{"compound": "cleavage of the Si–Si bond in the Si cluster model SiH₂(SiH₃)-SiH₃ by aqueous F⁻", "system": "without additional explicit water molecules, etchant 1 mol L⁻¹, associative route", "method": "ωB97M-V/SMD//B3LYP-D4", "remark": "this method missed its lab check; with so few waters the separated reactants lie too high, so the etchant seems too reactive", "Gibbs energy of the intermediate relative to the separated reactants (adduct, 25 °C) [kJ/mol]": -26.7, "Gibbs energy of the product complex relative to the separated reactants (25 °C) [kJ/mol]": 13.7}